Computed values

We ran ωB97M-V//r2SCAN+rVV10 on the reaction O-H* + SiH2I2 → O-SiH2I* + HI on SiOCH, modeled as methylated amorphous SiO2 with 2.8 Si-CH3 and 1.4 OH per nm² (1.45 nm² cell) (remark: r2SCAN+rVV10 missed its lab check on barriers; one patch of a glass that a learned potential made; the slab may have a lower form) and found that its activation energy from the adsorbed state is 0.92 eV and its transition-state energy relative to the separated reactants is 0.26 eV.
We ran HSE06-D3(BJ)//r2SCAN+rVV10 on the reaction SiH3CH3(g) + H* → SiH2CH3* + H2(g) (exchange with a surface group; the two bonds swap partners) at a surface Ge atom next to Si on hydrogen-terminated Si(001)-2×1 surface (2.36 nm² cell) (remark: not checked against measurements) and found that its reactant adsorption energy (negative if bound) is -0.35 eV and its reaction energy from separated reactants to separated products is -0.44 eV.